tetragonal double perovskite TaYBa₂O₆, evaluated at temperature T = 300 K
functional: DFT-r2SCAN
frequency below which heat is carried (50%): 123 cm-1
frequency below which heat is carried (90%): 322 cm-1

W₂Gd₂O₉ in P1̄
functional: DFT-r2SCAN
mean on site force constant (Gd): 173 N/m
mean on site force constant (W): 817 N/m
mean on site force constant (O): 249 N/m

BiSr₃O₃Cl₃ in Pnma
functional: DFT-r2SCAN
rms displacement along one axis at 298 K (Sr): 0.114 Å
rms displacement along one axis at 298 K (Bi): 0.101 Å
rms displacement along one axis at 298 K (O): 0.112 Å
rms displacement along one axis at 298 K (Cl): 0.141 Å

Ba5Bi2OSe in P4/mmm, holes
functional: r2SCAN + SOC
remark: The undoped crystal's own electrons and holes change the coefficient by 10 μV/K or more up to 10¹⁸ per cm³ at 600 K and up to 10¹⁹ at 900 K, and the second set's often at heavier doping and lower temperature too. Those values hang on the gap, and on giving electrons and holes the same relaxation time. r2SCAN usually makes a gap too narrow. HSE06 gives these bands a gap of 0.44 eV
Seebeck coefficient at 300 K (doping 1e+18 per cm³): 323 μV/K
Seebeck coefficient at 300 K (doping 1e+19 per cm³): 148 μV/K
Seebeck coefficient at 300 K (doping 1e+20 per cm³): 29 μV/K

Pu₃AcTl₂O₁₂ in R3̄m
functional: DFT-r2SCAN
rms displacement at 298 K (O, c): 0.119 Å
rms displacement at 298 K (O, perpendicular to c): 0.123 Å

NbHfCrO₆ in P4₂nm, evaluated at temperature T = 600 K
functional: r2SCAN+U
frequency below which heat is carried (50%): 73 cm-1
frequency below which heat is carried (90%): 237 cm-1

Sr₃ScB₃O₉ in R3̄
functional: DFT-HSE06
electronic permittivity: 3.02
refractive index: 1.74
birefringence: 0.031
reflectance below the gap: 0.073
electronic polarisability: 18.7 Å³ per formula unit

nevskite (BiSe) in P-3m1
functional: HSE06 + SOC
undoped conductivity over relaxation time (a, 300 K): 13 ×10¹⁸ per Ω m s
undoped conductivity over relaxation time (a, 600 K): 20 ×10¹⁸ per Ω m s
undoped conductivity over relaxation time (a, 900 K): 26 ×10¹⁸ per Ω m s

ZnK₂Si₂O₆ in C222₁
functional: DFT-r2SCAN
highest polar longitudinal frequency: 1079 cm-1

In₄MgCaS₈ in R3m, holes
functional: r2SCAN + SOC
remark: The undoped crystal's own electrons and holes change the coefficient by 10 μV/K or more up to 10¹⁸ per cm³ at 900 K, and the second set's often at heavier doping and lower temperature too. Those values hang on the gap, and on giving electrons and holes the same relaxation time. r2SCAN usually makes a gap too narrow. HSE06 gives these bands a gap of 1.52 eV
Seebeck coefficient at 300 K (doping 1e+18 per cm³): 614 μV/K
Seebeck coefficient at 300 K (doping 1e+19 per cm³): 420 μV/K
Seebeck coefficient at 300 K (doping 1e+20 per cm³): 255 μV/K
Seebeck coefficient at 300 K (doping 1e+21 per cm³): 149 μV/K

USr₂Cs₃Se₆ in C2/m
functional: r2SCAN+rVV10
mean phonon frequency (Cs): 59 cm-1
mean phonon frequency (Sr): 116 cm-1
mean phonon frequency (U): 112 cm-1
mean phonon frequency (Se): 121 cm-1

RuMg₃O₆ in R3̄
functional: DFT-r2SCAN
mean on site force constant (Mg): 137 N/m
mean on site force constant (Ru): 613 N/m
mean on site force constant (O): 199 N/m